Calculations on a complex of Se on a lattice site and Au on a lattice site (Se_Si–Au_Si) in c-elemental silicon (charge -1, atom: Au with 3 Si at 2.34 Å and 1 Se at 2.73 Å, part of the defect) with r2SCAN ΔSCF (remark: such values missed their lab check, which had only other elements; the reference defect: the ground state's spin is unsure; one k-point can split like atoms by about 0.3 eV; the frozen core may make Au's shifts too large; less sure, as charge may have moved towards the hole) yield a core-level Au 4f binding-energy shift (relative to Au on Si's site at charge -1) of -0.93 eV and a final-state (screening) part of the Au 4f shift (relative to Au on Si's site at charge -1) of 0.15 eV.